Computed values

## gas-phase dissociative electron attachment e⁻ + SiH(NHMe) → Si(NHMe)⁻ + H
r2SCAN-D4//ωB97X-D3(BJ) results
remark: not checked against measurements; a ground state's spin is unsure
reaction threshold energy from thermochemistry at 0 K: 2.87 eV

## gaseous SiF(NH3)⁻, triplet, in loosely held pieces, anion of: amminefluorosilicon
B2GP-PLYP-D3(BJ)//ωB97X-D3(BJ) results
remark: the singlet is spin-contaminated, so the true gap is probably about twice this
singlet energy relative to the triplet (without ZPE): 0.22 eV

## O vacancy in the near-interface region of SiO2 on strained Si0.75Ge0.25(001) (matched to Si), 2.1 Å from interface 2 in a-SiO2, coordinated by 2 Si
HSE06 results
remark: one site in one model; one charge is only metastable; this method missed its lab check
+2/+1 trap level above the Si0.75Ge0.25 valence band edge: -0.67 eV
depth of the (+2/+1) level below the Si0.75Ge0.25 conduction band minimum: 1.58 eV
(+2/+1) charge transition level above the a-SiO2 VBM: 3.59 eV
trap depth below the conduction band of amorphous SiO2, +2/+1 transition: 3.88 eV
+2/0 trap level above the Si0.75Ge0.25 valence band edge: -1.48 eV
depth of the (+2/0) level below the Si0.75Ge0.25 conduction band minimum: 2.39 eV

## a-Al2O3 slab with 7.2 surface OH per nm², BCl3 adsorbed, 1.11 nm² of surface per supercell
ωB97M-V//r2SCAN+rVV10 results
remark: not checked against measurements; includes a surface proton's move; one patch of a glass that a learned potential made; the slab has a lower form
energy of molecular adsorption, with negative values meaning bound: -1.98 eV

## bare Mo(110) slab, reaction C4H9S* → C4H9* + S* at a full inhibitor layer of butanethiol (bound by BuSH → C4H9S* + ½ H2; 5.9 per nm²), 1.54 nm² of surface per supercell
r2SCAN+rVV10 results
remark: this method missed its lab check on layers' densities and losses; the products may lie far above their lowest places
reaction energy with products adsorbed: 0.01 eV

## TiN(111) ending in a complete oxygen layer at the would-be nitrogen sites, with every third O atom bonded to H, reaction OH* + H2 → H* + H2O, 0.93 nm² surface unit cell, gas-phase pressure of 10 Pa
transition-state theory on optB88-vdW//r2SCAN+rVV10 results
remark: r2SCAN+rVV10 missed its lab check on barriers
log10 of the net rate per site in s⁻¹ at 150 °C, ignoring competing reactions: -29.2
log10 of the net rate per site in s⁻¹ at 250 °C, ignoring competing reactions: -23.1
log10 of the net rate per site in s⁻¹ at 350 °C, ignoring competing reactions: -18.9
log10 of the net rate per site in s⁻¹ at 450 °C, ignoring competing reactions: -15.9

## the gas-phase dissociation Ta(NtBu)(NH2) → Ta(NH2) + NtBu
r2SCAN-D4//ωB97X-D3(BJ) results
remark: not checked against measurements
energy required to break the bond at T = 0 K: 5.76 eV

## the reaction C2H5* → CH3CH* + H* on Ru(0001)
harmonic transition-state theory on rev-vdW-DF2 results
remark: this method missed its lab check on barriers
log10(k_f/s⁻¹) at 200 °C: 11.6
log10(k_f/s⁻¹) at 300 °C: 11.9
log10(k_f/s⁻¹) at 400 °C: 12.1
log10 k_b (s⁻¹ per site, unit coverages) at 300 °C: 6.7

## amorphous Si3N4 with NH2 and NH (rearranged configuration), one impact of a neutral 25 eV Ar atom, incident along the normal, aimed at a point 0.1 Å from the middle of the widest gap between the top atoms, on a line that passes 1.87 Å from H 2.1 Å below the top and 0.54 Å from N 3.1 Å below the top, slab at 0 K
r2SCAN molecular dynamics results
remark: the total energy wasn't well conserved; one trajectory, not a mean; a learned potential made the glass
highest single-atom silicon recoil energy in the target: 1.03 eV
highest single-atom nitrogen recoil energy in the target: 8.56 eV
highest single-atom hydrogen recoil energy in the target: 1.45 eV

## gaseous MoCpMe(CO), name: carbonyl(cyclopentadienyl)(methyl)molybdenum
binary-encounter-Bethe (BEB) theory on Hartree-Fock orbitals with an ωB97M-V threshold results
remark: not checked against measurements; Hartree-Fock's electronic state may differ from DFT's; a ground state's spin is unsure
total electron ionization cross section at 8 eV: 0.131 Å²
total electron ionization cross section at 10 eV: 0.634 Å²
total electron ionization cross section at 12 eV: 1.79 Å²
total electron ionization cross section at 15 eV: 3.75 Å²
total electron ionization cross section at 20 eV: 7.97 Å²
total electron ionization cross section at 30 eV: 14.4 Å²

## ZB gallium arsenide, nickel at an interstitial site (Ni(i)), charge state 0, 1×10²⁰ defects per cm³
PBEsol (partly with r2SCAN force constants) + T-matrix and Boltzmann transport results
remark: the same calculation in r2SCAN missed its lab check; rough, as an atom is too loosely held to be harmonic
lattice thermal conductivity at room temperature with defect scattering from force-constant changes only (defect mass neglected): 24.7 W/m-K

## hexacoordinate site on the (01-12) face of GaF3, reaction Ga* + 3 F* + Sn(acac)2(g) → Ga vacancy + GaF2(acac)(g) + SnF(acac)(g) at a top Ga atom (originally bonded to 6 F), periodic surface cell, 2.01 nm² in area
RPBE//r2SCAN+rVV10 results
remark: r2SCAN+rVV10 missed its lab check on which materials etch
overall reaction energy per removed atom: 0.76 eV